Formula & Space group & Case & experimental value & Functional & Calculated electronic band gap [eV] \\
\hline
N3 P1 W1 & Amm2 & +1% biaxial strain in the (010) plane & - & PBEsol & 0.00 \\
perovskite calcium titanium trioxide & Pnma & -1% biaxial strain in the (001) plane & unstrained CaTiO3 (Pnma): band gap = 3.4 eV & r²SCAN & 2.81 \\